Calculated properties

DFT-PBEsol run on TiRu (Pm-3m), on the lattice of ZrRu (remark: without LO-TO splitting) finished: top zone-centre optical mode = 131 cm⁻¹